Within DFT (PBE), the (100) surface of AgCuAl2 [Imm2] (7.3 Å film) is found to have a work function Φ of 4.21 eV. Within DFT (PBEsol), the (10-10) surface of HfTi2N3 [P-3m1] (7.9 Å film) (remark: doubtful: the average over energy may be far from the value at the Fermi level itself, and can even change the other way) is found to have a DOS near EF (about ±0.2 eV) of 0.509 states/eV per atom.